Simulation summary

## MnGe2I6 (space group #12), using the MgGe2I6 cell parameters
HISS results
calculated E_gap: 3.18 eV

## La2PtPdP2 (space group #187), (0001) biaxial strain, ε_∥ = +2%, ε_⊥ = 0
r²SCAN results
calculated E_gap: 0.00 eV

## wurtzite InN, (10-10) biaxial strain, ε = -3%
PBEsol results
calculated E_gap: 0.00 eV
expt.: unstrained InN (P63mc): band gap = 0.7 eV (approximate)

## ScIn3GaN5 (space group #160)
HSE06 results
calculated E_gap: 1.32 eV

## Sr2ScTaO6 (space group #148)
r2SCAN+D3(BJ)-ATM results
calculated E_gap: 4.03 eV

## Ru3Zn (space group #139)
HISS+SOC results
calculated E_gap: 0.00 eV

## BeZnTe2 (space group #115), under uniaxial strain of -1.6% in the [110] direction
PBEsol results
calculated E_gap: 1.50 eV

## Li2ThSnSe4 (space group P2/m), -3% biaxial strain in the (001) plane
HSE06 results
calculated E_gap: 1.03 eV

## half-Heusler TiPtSn (space group #216)
LDA results
calculated E_gap: 0.81 eV

## Ca5Pd (space group #189)
HSE03 results
calculated E_gap: 0.00 eV

## TiSi (space group #63)
r2SCAN+D3(BJ)+SOC results
calculated E_gap: 0.00 eV
expt.: TiSi (Pnma): band gap = 0 eV (metallic, no gap)

## Ga3BP4 (space group #160)
AM05 results
calculated E_gap: 0.81 eV

## HgZn3S4 (space group #215)
HSE06 results
calculated E_gap: 2.41 eV

## TiSnS2Se2 (space group P-3m1)
HSE06+D3(BJ) results
calculated E_gap: 0.49 eV

## Mg2HgZn5Se8 (space group #156), under uniaxial strain of +1.5% in the [11-20] direction
PBEsol results
calculated E_gap: 0.49 eV

## Al5Sb3As2 (space group #8), (001) biaxial strain, ε = +2.25%
HSE06 results
calculated E_gap: 1.62 eV

## Ti3Ru5 (space group #187), using the Mo3Ru5 cell parameters
r2SCAN-L results
calculated E_gap: 0.00 eV

## FrAgCu2Te2 (space group #12)
PBE0 results
calculated E_gap: 3.04 eV

## Ba2Sr3Pd (space group #71), (001) biaxial strain, ε = -2.4%
r2SCAN+SOC results
calculated E_gap: 0.00 eV

## 2H-WTe2, (0001) biaxial strain, ε = +0.8%
LDA (VWN) results
calculated E_gap: 0.82 eV
expt.: WTe2 (1T'): band gap = 0.06 eV (monolayer, film, epitaxial, approximate, spin-orbit gap, STS and ARPES)

## Ga2AlP2Bi (space group #119)
GW (G0W0@r2SCAN) results
calculated E_gap: 0.70 eV

## MgCd2HgSe4 (space group I-42m), +2.4% biaxial strain in the (001) plane, other dimensions held
LDA results
calculated E_gap: 0.31 eV

## Ag2Te2Se (space group #12)
LDA results
calculated E_gap: 0.00 eV

## Zr2SnS2Se4 (space group #156), under uniaxial strain of +1.2% in the [11-20] direction
HSE06+D3(BJ) results
calculated E_gap: 0.81 eV

## TaMoGe2Si2 (space group Amm2)
PBEsol results
calculated E_gap: 0.00 eV

## ZnY3N (space group #47), using the MgY3N cell parameters
HSE06 results
calculated E_gap: 0.00 eV

## SrPtTeO6 (space group #149), (0001) biaxial strain, ε_∥ = -4.5%, ε_⊥ = 0
r2SCANh+SOC results
calculated E_gap: 4.15 eV

## CaPdRhP2 (space group I-4m2)
HSE06 results
calculated E_gap: 0.00 eV

## SrZn2Cl2F4 (space group Cm)
AM05 results
calculated E_gap: 4.76 eV

## In2GaNSb2 (space group #156), (11-20) biaxial strain, ε_∥ = +3%, ε_⊥ = 0
HSEsol results
calculated E_gap: 0.00 eV

## Sc3Ni2Zn (space group #123), (100) biaxial strain, ε_∥ = +2.4%, ε_⊥ = 0
r²SCAN results
calculated E_gap: 0.00 eV

## CsCl-type FeSi, at 3 GPa
PBEsol results
calculated E_gap: 0.00 eV
expt.: FeSi (cubic): band gap = 0.06 eV (approximate, at or below 100 K; gap disappears on warming)